Computed values

[r²SCAN+rVV10] unsupported 6-cation-layer Hf0.5Zr0.5O2 (001) slab cleaved from the monoclinic P21/c phase, Hf/Zr in alternate layers, double-sided adsorption, 2 NH3 per side, cell area 27 Å² (remark: not checked against measurements; sensitive to the arrangement of H): mean bond length of NH2 bound to 2 cations (at the face with the lower vacuum level) = 2.28 Å, mean Bader charge of NH2 bound to 2 cations (at the face with the lower vacuum level) = -0.62 e, mean bond length of NH3 bound to 1 cation (at the face with the lower vacuum level) = 2.43 Å, mean Bader charge of NH3 bound to 1 cation (at the face with the lower vacuum level) = 0.04 e, mean bond length of O bound to 2 cations (at the face with the lower vacuum level) = 2.04 Å, mean Bader charge of O bound to 2 cations (at the face with the lower vacuum level) = -1.29 e
[r²SCAN+rVV10] unsupported 6-cation-layer HfO2 (001) slab cleaved from the monoclinic P21/c phase, 26 Å² surface cell, 1 NH3 added to each of the top and bottom faces (remark: not checked against measurements; sensitive to the arrangement of H): mean bond length of NH2 bound to 2 cations (at the face with the higher vacuum level) = 2.25 Å, mean Bader charge of NH2 bound to 2 cations (at the face with the higher vacuum level) = -0.58 e, mean bond length of O bound to 2 cations (at the face with the higher vacuum level) = 2.00 Å, mean Bader charge of O bound to 2 cations (at the face with the higher vacuum level) = -1.26 e, mean bond length of O bound to 3 cations (at the face with the higher vacuum level) = 2.11 Å, mean Bader charge of O bound to 3 cations (at the face with the higher vacuum level) = -1.32 e
[r²SCAN+rVV10] a free-standing (-111) film of 5 cation layers cut from monoclinic (P21/c) ZrO2, with 3 NH3 taken up on each face per 44 Å² cell (remark: not checked against measurements): mean bond length of NH2 bound to 2 cations (at the surface) = 2.29 Å, mean Bader charge of NH2 bound to 2 cations (at the surface) = -0.64 e, mean bond length of NH3 bound to 1 cation (at the surface) = 2.46 Å, mean Bader charge of NH3 bound to 1 cation (at the surface) = 0.03 e, mean bond length of O bound to 3 cations (at the surface) = 2.13 Å, mean Bader charge of O bound to 3 cations (at the surface) = -1.32 e
[r²SCAN+rVV10] a free-standing (001) film of 6 cation layers cut from anatase (I41/amd) TiO2, 2×2 cell, with 1 NH3 taken up on each face per 57 Å² cell (remark: not checked against measurements): mean bond length of NH2 bound to 2 cations (at the surface) = 2.22 Å, mean Bader charge of NH2 bound to 2 cations (at the surface) = -0.54 e, mean bond length of O bound to 1 cation (at the surface) = 1.67 Å, mean Bader charge of O bound to 1 cation (at the surface) = -1.01 e, mean bond length of O bound to 2 cations (at the surface) = 1.81 Å, mean Bader charge of O bound to 2 cations (at the surface) = -1.10 e